First-principles data

PdPt2Si4 (space group R-3m) was studied in HSE06, where its DOS within ~0.4 eV of EF equals 0.250 states/eV per atom.